DFT results

Crystal	Symmetry	Case	Functional	Energy relative to the unstrained cell [meV/atom]	Uniaxial stress, positive in tension [GPa]
orthorhombic Ga₃AlPAs₃	Pmm2	+1.5% strain along [010], no Poisson relaxation	PET-OMat-S (machine-learned potential)	2.012	1.834